First-principles data

| Compound | Symmetry | Theory | Result |
|---|---|---|---|
| HfP2S6 | Fdd2, No. 43 | r2SCAN+rVV10 | Hf 5d orbital occupancy per atom 2.6; P 3p orbital occupancy per atom 2.9; S 3p orbital occupancy per atom 4.5; sulfur 3p band centre (filled states only, valence band top at zero) -2.18 eV |
| AgAuTe2S2 | P2/c | r2SCAN+rVV10 | bulk modulus K 44 GPa |
| Ag2CaSr | Amm2, No. 38 | r2SCAN | bare Drude plasma energy 4.52 eV; minimum unscreened plasma energy over polarizations 3.98 eV; lowest-energy plasmon 4.40 eV; photon-energy span of the clear window above the plasmon 0.00 eV; plasmonic quality factor −ε1/ε2 at 633 nm 1.0; solar absorptance at zero transmittance 32 % |
| In2Mg3Y | C2/m, No. 12 | r2SCAN | bulk modulus K 50 GPa |